r²SCAN gives tetragonal NiAu4Zn5 [P4/mmm, no. 123] a bulk modulus of 141 GPa.
r2SCAN+rVV10 gives monoclinic LiNbI6 [C2/m, no. 12] a hole mass (at 18° from the normal to the ab plane) of 0.39 m_e, a hole mass (at 18° from a) of 0.76 m_e and a hole mass (along b) of 17 m_e.
r2SCAN+rVV10 shifted to the HSE06 gap predicts that Rb3Ac2NpS6 [C2/m] has a refractive index at long wavelengths of 2.11, an electronic permittivity of 4.46, a refractive index at 589 nm of 2.25, a birefringence at long wavelengths of 0.147, a birefringence at 589 nm of 0.248 and an onset of direct absorption at 1 per μm of 2.39 eV.
r2SCAN+rVV10 shifted to the HSE06 gap gives CsCmTe2 [P63/mmc] a refractive index at long wavelengths of 2.53, an electronic permittivity of 6.38, a refractive index at 589 nm of 2.92, a birefringence at long wavelengths of 0.152, a birefringence at 589 nm of 0.434 and an onset of direct absorption at 1 per μm of 2.15 eV.
r²SCAN predicts that tetragonal Zr3MnRh2 [P4/mmm, no. 123] has a field gradient Vzz (Mn) of 1.70 ×10²¹ V/m², a field gradient's asymmetry (Mn) of 0.00, a quadrupole coupling size (Mn) of 13.5 MHz, a highest NQR line (Mn) of 4.06 MHz, a field gradient Vzz (Rh) of -3.08 ×10²¹ V/m² and a field gradient's asymmetry (Rh) of 0.00.
r²SCAN gives hexagonal Fe6Si2B [P-62m, no. 189] a nearest neighbours (Fe–B) of 2.09 Å and a nearest neighbours (Fe–Si) of 2.38 Å.
HSE gives trigonal MgPuS2 [P-3m1, no. 164] a calculated band gap of 0.00 eV.
r2SCAN+rVV10 gives triclinic C32H30Si2 [P-1, no. 2] a field gradient Vzz (Si) of 3.03 ×10²¹ V/m² and a field gradient's asymmetry (Si) of 0.05.
r²SCAN gives MoPt6Zn [P4/mmm] a nearest neighbours (Mo–Pt) of 2.75 Å, a nearest neighbours (Pt–Pt) of 2.75 Å and a nearest neighbours (Pt–Zn) of 2.78 Å.
r²SCAN predicts that tetragonal Mg2FeRh5B2 [P4/mbm, no. 127] has a mean Bader basin volume (Mg) of 5.3 Å³, a mean Bader basin volume (Fe) of 10.7 Å³, a mean Bader basin volume (Rh) of 18.1 Å³ and a mean Bader basin volume (B) of 7.3 Å³.
HSE predicts that rock-salt cerium nitride has a calculated band gap of 0.00 eV. Experiment gives CeN (Fm-3m) a band gap of 0 eV (a metal, no gap).
r²SCAN predicts that rhombohedral La6Al7 [R-3m, no. 166] has a states at the Fermi level of 0.57 per eV per atom.